Calculated properties

LDA on r2SCAN+rVV10 geometries run on M-phase (P21/c) ZrO₂ (010) film with 6 layers of metal ions and vacuum on both sides, with 1 HF taken up on each face per 27 Å² cell (remark: not checked against measurements; sensitive to the arrangement of H) finished: unsigned vacuum potential jump ΔV_vac between opposite faces = 0.00 eV